| Crystal | Space group | Case | Method | Remark | Result |
|---|---|---|---|---|---|
| rutile GeO2 | P4_2/mnm | Ti(Ge) | DD-RSH-CAM | not converged with the cell's size; this method missed its lab check on levels | ZPL (e⁻ capture at q = +1) 4.25 eV; reorganisation energy λ for electron capture by a centre of charge +1 1.48 eV; mean phonon energy of the q → q − 1 electron-capture transition with q = +1 64 meV; Huang–Rhys factor (lower bound) for electron capture in the +1 charge state 23.2; classical nonradiative multiphonon (NMP) barrier for electron capture in charge state +1 1.30 eV; vertical emission energy for radiative electron capture by the +1 state 2.77 eV |
| cubic Al4Sb3As | P-43m | Pd(i), atomically ordered alloy | r²SCAN+rVV10 with HSE06 band edges | a lower state may be missing | ZPL (e⁻ capture at q = +1) 1.19 eV |
| normal spinel MgAl2O4 | - | Gd(Al) | r²SCAN with HSE06 band edges + a polaron self-interaction correction | - | ZPL (e⁻ capture at q = +1) 6.33 eV; reorganisation energy λ for electron capture by a centre of charge +1 0.93 eV; mean phonon energy of the q → q − 1 electron-capture transition with q = +1 74 meV; Huang–Rhys factor (lower bound) for electron capture in the +1 charge state 12.6; classical nonradiative multiphonon (NMP) barrier for electron capture in charge state +1 7.82 eV; PL band width W(300 K) for electron capture by the +1 state 0.65 eV |
| MgZn3Se4 | P-43m | Na on Mg's site, an ordered alloy | r²SCAN with HSE06 band edges + a polaron self-interaction correction | not converged with the cell's size; this method missed its lab check on levels | ZPL (e⁻ capture at q = 0) 2.04 eV; reorganisation energy λ for electron capture by a centre of charge 0 0.35 eV; mean phonon energy of the q → q − 1 electron-capture transition with q = 0 21 meV; Huang–Rhys factor (lower bound) for electron capture in the 0 charge state 16.4; classical nonradiative multiphonon (NMP) barrier for electron capture in charge state 0 2.08 eV; PL band width W(300 K) for electron capture by the 0 state 0.32 eV |